compound; space group; theory; formation energy per atom [eV/atom]
BeZnSi2As4; I-42m, no. 121; MACE-MPA-0 (machine-learned potential); -0.19